Compound & Symmetry & Functional & Density ρ [g cm⁻³] & Average distance from each atom to its closest neighbor [Å] & Unit-cell parameter a [Å] & Lattice parameter c [Å] & avg. NN distance at the Co site (14 neighbors) [Å] \\
\hline
tetragonal TiVMnCo intermetallic & P4mm & DFT-PBEsol & 7.349 & 2.477 & 2.891 & 5.751 & 2.673 \\